Calculated properties

We ran TM on Pd2AuSi4 (R-3m) (remark: doubtful: it includes the strain energy of another functional's geometry) and found that its formation enthalpy is -0.2 eV/atom. When NbOBr2 (C2) is calculated with DFT (LDA) (remark: doubtful: it includes the strain energy of another functional's geometry), the formation enthalpy is -1.9 eV/atom. We ran DFT-r2SCAN on Ni3Se4O10Cl2 (C2/m) (remark: not the ground state) and found that its formation enthalpy is -0.9 eV/atom. We ran r²SCAN+SOC on ZrNbTaAu2 (Cmcm) (remark: doubtful: it includes the strain energy of another functional's geometry) and found that its formation enthalpy is -0.3 eV/atom. We ran TM on VCoNi2Si5 (Imm2) (remark: doubtful: it includes the strain energy of another functional's geometry) and found that its formation enthalpy is -0.5 eV/atom. We ran SevenNet-0 (machine-learned potential) on Mg6Y6PdPtAg2Al2 (P-6) and found that its formation enthalpy is -0.5 eV/atom. We ran DFT-PBEsol on Co2Ni3 (C2/m) and found that its formation enthalpy is 0.0 eV/atom. We ran OFR2 on Mg2Rh5AlB2 (P4/mbm) (remark: doubtful: it includes the strain energy of another functional's geometry) and found that its formation enthalpy is -0.7 eV/atom.